{"formula": "tetragonal Be2GeSiP4", "sg": "I-4, No. 82", "xc": "r2SCAN", "ρ [g/cc]": 2.95, "decomposition energy ΔE_d (compound minus competing phases) [meV atom⁻¹]": 0, "cohesive energy [eV atom⁻¹]": 4.11}
{"formula": "cubic Tl2Ti2O7", "sg": "Fd-3m, No. 227", "xc": "r2SCAN", "net spin moment [μB/atom]": 0.00}
{"formula": "Fe5Al8", "sg": "I-43m", "case": "(110) surface", "xc": "r2SCAN", "specific surface energy [J m⁻²]": 1.50}
{"formula": "tetragonal CuAu5Si (001)", "sg": "P4/mmm, No. 123", "xc": "the study of adsorption in HSE06 (starting from r²SCAN's structures)", "HSE06 adsorption energy of OH [eV]": -1.00, "DFT-HSE06 adsorption energy of atomic oxygen [eV]": 0.62, "HSE06 adsorption energy difference E_ads(O) − E_ads(OH) [eV]": 1.62}
{"formula": "Mg5SeS4", "sg": "R-3m", "xc": "DD-RSH-CAM with spin-orbit coupling", "calculated DD-RSH-CAM minimum direct gap minus fundamental gap [eV]": 0.95}
{"formula": "orthorhombic La5RuSn2 (201)", "sg": "Pbam, No. 55", "xc": "r²SCAN+rVV10", "work function Φ [eV]": 3.18}
{"formula": "rhombohedral ZnSn(BO3)2", "sg": "R-3, No. 148", "xc": "HSE06", "calculated band gap [eV]": 5.22}
{"formula": "tetragonal Fe3Co4Si", "sg": "I4/mmm, No. 139", "xc": "PBEsol", "ρ [g/cc]": 8.30, "decomposition energy ΔE_d (compound minus competing phases) [meV atom⁻¹]": 11, "Fermi-level density of states [per eV per atom]": 0.74}
{"formula": "BaAu2SnS4", "sg": "C2221", "xc": "r²SCAN+rVV10", "ΔE_f [eV atom⁻¹]": -0.89}
{"formula": "Ag7Cd4NiGe4S16", "sg": "P1", "xc": "r²SCANh", "net spin moment [μB/atom]": 0.03}
{"formula": "YC", "sg": "Fm-3m", "xc": "r2SCAN", "volume per atom [Å³ per atom]": 16.5}
{"formula": "Ba2As2O7", "sg": "P-1", "xc": "r2SCAN", "ρ [g/cc]": 4.87, "decomposition energy ΔE_d (compound minus competing phases) [meV atom⁻¹]": -5, "cohesive energy [eV atom⁻¹]": 4.98}